First-principles data

thorium uranium carbide (ThUC2) in I4_1/amd
functional: r²SCAN
largest atom-resolved magnetic moment: 1.00 Bohr magnetons
Js: 0.00 T
magnitude of the spin polarisation of the Fermi-level density of states: 0.0 %
FM stabilisation energy against the most favourable competing order: -11 meV per magnetic atom

EuZr(BO3)2 in R-3
functional: r²SCAN
remark: the magnetic order is undecided
largest atom-resolved magnetic moment: 6.77 Bohr magnetons
Js: 0.67 T
FM stabilisation energy against the most favourable competing order: 1 meV per magnetic atom

ScCrN2 in Fd-3m
functional: r²SCAN+rVV10
largest atom-resolved magnetic moment: 2.30 Bohr magnetons
Js: 0.00 T
FM stabilisation energy against the most favourable competing order: -153.7 meV per magnetic atom

barium monoferrite in P31m
functional: r²SCAN+U
largest atom-resolved magnetic moment: 3.64 Bohr magnetons
Js: 0.00 T
FM stabilisation energy against the most favourable competing order: -328 meV per magnetic atom
expt.: BaFe2O4 (Cmc21): ordered moment = 4.58 μB (for Fe)